First-principles data

crystal & symmetry & system & functional & remark & result & expt. \\
\hline
Rh2Pt4GeSi & Cm & no spin & r²SCAN & - & volume 14.6 Å^3/atom & - \\
hexagonal CaZnSn & #186 & - & GGA-PBE & - & mass density 5.14 g/cc; cohesive energy E$_{c}$ 2.58 eV per atom; DOS(E$_{F}$) 0.13 per eV per atom & - \\
tetragonal LaIr$_{2}$GaSn & #129 & - & GGA-PBE & - & mass density 11.40 g/cc; decomposition energy ΔE$_{d}$ (compound minus competing phases) 18 meV per atom; cohesive energy E$_{c}$ 5.59 eV per atom; DOS(E$_{F}$) 0.53 per eV per atom & - \\
monoclinic CsLa$_{2}$CuSe$_{6}$ & #12 & - & r2SCAN+rVV10 & - & mass density 5.31 g/cc; decomposition energy ΔE$_{d}$ (compound minus competing phases) 21 meV per atom; cohesive energy E$_{c}$ 4.46 eV per atom & - \\
IrBS3 & C2/c, monoclinic & - & HSE & - & calculated energy gap 1.31 eV & - \\
monoclinic Co$_{3}$TiO$_{5}$ & #12 & - & r2SCAN+U & - & maximum local moment m$_{max}$ 2.57 Bohr magnetons; μ_0M_s 0.00 T; E(lowest non-FM order) − E(FM) -35 meV per magnetic atom & - \\
Pb2Fe4Cr2O11 & R3 & - & r2SCAN+U & - & magnetic moment per atom 0.00 μB per atom & - \\
β-TeI & C2/m & - & r2SCAN+rVV10 & - & mass density 5.34 g/cc; decomposition energy ΔE$_{d}$ (compound minus competing phases) 42 meV per atom; cohesive energy E$_{c}$ 2.03 eV per atom & density 5.57 g/cm³ (β, single crystal, observed density, direct density measurement) \\
triclinic PtI$_{3}$Cl & #2 & - & HSE & - & calculated minimum direct band gap 1.60 eV & - \\
rhombohedral Al$_{3}$CrO$_{6}$ & #155 & - & r2SCAN+U & - & formation energy per atom -3.13 eV per atom & - \\
Rb2MnO3 & C2/c & - & r2SCAN+U & - & maximum local moment m$_{max}$ 2.64 Bohr magnetons; μ_0M_s 0.00 T; E(lowest non-FM order) − E(FM) -65 meV per magnetic atom & - \\
cubic AuCdSn & #216 & - & r²SCAN & - & volume 23.4 Å^3/atom & - \\
LiMnF4 & P42/mmc & - & r2SCAN+U & the magnetic order is undecided & maximum local moment m$_{max}$ 3.16 Bohr magnetons; μ_0M_s 0.32 T; E(lowest non-FM order) − E(FM) 0.0 meV per magnetic atom & - \\
D019 MoCo$_{3}$ & - & - & GGA-PBE & - & maximum local moment m$_{max}$ 0.41 Bohr magnetons; μ_0M_s 0.24 T; magnitude of the spin polarization at the Fermi level 31 % & - \\
orthorhombic TiSnS$_{3}$ & #62 & - & HSE & - & calculated minimum direct band gap 0.92 eV & - \\
monoclinic BaGeH$_{3}$ & #12 & - & HSE & - & magnetic moment per atom 0.00 μB per atom & - \\
Na2CaBe2F8 & C2/c & - & r2SCAN0 & - & magnetic moment per atom 0.00 μB per atom & - \\
triclinic Tl$_{3}$MnFeS$_{4}$ & #1 & - & r²SCAN & - & magnetic moment per atom 0.00 μB per atom & - \\
hexagonal VRe$_{6}$B$_{3}$ & #186 & - & r²SCAN & - & incompressibility 366 GPa & - \\
Na3VCl6 & P21/c & - & r2SCAN+U & - & volume 22.6 Å^3/atom & - \\
trigonal Zr$_{2}$AlN & #164 & - & r2SCAN+rVV10 & - & mass density 5.68 g/cc; decomposition energy ΔE$_{d}$ (compound minus competing phases) 175 meV per atom; cohesive energy E$_{c}$ 6.24 eV per atom; DOS(E$_{F}$) 0.35 per eV per atom & - \\
monoclinic PCl$_{4}$ & #4 & - & r2SCAN+rVV10 & - & volume 26.8 Å^3/atom & - \\
CaBe2Ge2-type LaNi$_{2}$As$_{2}$ & - & - & r²SCAN & - & formation energy per atom -0.93 eV per atom & - \\
monoclinic RbCu$_{3}$I$_{4}$ & #3 & - & r2SCAN+rVV10 & - & magnetic moment per atom 0.00 μB per atom & - \\